DFT results

HISS run on substitutional B on the Si sublattice with added H, close to the interface of SiO2 on Si(001) (model 2), 0.6 Å into the amorphous SiO2 from interface 1 (remark: one site in one model; a metastable level in HSE06; the same calculation in HSE06 missed its lab check) finished: transition level above valence band of Si (+2/+1) = 0.08 eV